PBEsol predicts that tetragonal TiCoAl₂ (space group P4/mmm, tetragonal) has an orientation-averaged ρλ product of 9.767 10⁻¹⁶ Ω m², a bulk resistivity × MFP, basal plane of 9.571 10⁻¹⁶ Ω m², a ρλ product along [001] of 10.18 10⁻¹⁶ Ω m², a ν_VRH of 0.244, a v_L (polycrystal) of 7.346 km s⁻¹ and a polycrystalline transverse sound velocity of 4.276 km s⁻¹.
PBEsol predicts that rhombohedral BaCaCuGe (space group R3m, rhombohedral) has an orientation-averaged ρλ product of 22.53 10⁻¹⁶ Ω m², a bulk resistivity × MFP, basal plane of 18.05 10⁻¹⁶ Ω m², a ρλ product along [001] of 44.76 10⁻¹⁶ Ω m² and a ν_VRH of 0.300.
PBEsol predicts that rhombohedral SrCu₂Sn (space group R-3m, rhombohedral) has an orientation-averaged ρλ product of 18.19 10⁻¹⁶ Ω m², a bulk resistivity × MFP, basal plane of 14.89 10⁻¹⁶ Ω m², a ρλ product along [001] of 32.72 10⁻¹⁶ Ω m², a ν_VRH of 0.283, a v_L (polycrystal) of 3.854 km s⁻¹ and a polycrystalline transverse sound velocity of 2.121 km s⁻¹.
r²SCAN gives tetragonal Ti₃PdAg₂ (space group P4/mmm, tetragonal) an orientation-averaged ρλ product of 10.36 10⁻¹⁶ Ω m², a bulk resistivity × MFP, basal plane of 9.573 10⁻¹⁶ Ω m² and a ρλ product along [001] of 12.41 10⁻¹⁶ Ω m².
PBEsol gives tetragonal Ag₂ZnIn (space group I-4m2, tetragonal) an orientation-averaged ρλ product of 10.57 10⁻¹⁶ Ω m², a bulk resistivity × MFP, basal plane of 10.06 10⁻¹⁶ Ω m², a ρλ product along [001] of 11.79 10⁻¹⁶ Ω m², a ν_VRH of 0.398, a v_L (polycrystal) of 3.542 km s⁻¹ and a polycrystalline transverse sound velocity of 1.457 km s⁻¹.
r²SCAN predicts that tetragonal Y₃Ir₂Zn (space group P4/mmm, tetragonal) has an orientation-averaged ρλ product of 12.69 10⁻¹⁶ Ω m², a bulk resistivity × MFP, basal plane of 10.39 10⁻¹⁶ Ω m² and a ρλ product along [001] of 22.80 10⁻¹⁶ Ω m².
PBEsol gives tetragonal TiPtNi₂ (space group P4/mmm, tetragonal) an orientation-averaged ρλ product of 35.75 10⁻¹⁶ Ω m², a bulk resistivity × MFP, basal plane of 33.23 10⁻¹⁶ Ω m², a ρλ product along [001] of 42.16 10⁻¹⁶ Ω m², a ν_VRH of 0.279, a v_L (polycrystal) of 5.743 km s⁻¹ and a polycrystalline transverse sound velocity of 3.178 km s⁻¹.
PBEsol predicts that cubic AgPtAs (space group F-43m, cubic) has an orientation-averaged ρλ product of 10.42 10⁻¹⁶ Ω m².
PBEsol gives rhombohedral LuSc₂N (space group R-3m, rhombohedral) an orientation-averaged ρλ product of 15.46 10⁻¹⁶ Ω m², a bulk resistivity × MFP, basal plane of 16.69 10⁻¹⁶ Ω m², a ρλ product along [001] of 13.49 10⁻¹⁶ Ω m², a ν_VRH of 0.295, a v_L (polycrystal) of 4.504 km s⁻¹ and a polycrystalline transverse sound velocity of 2.428 km s⁻¹.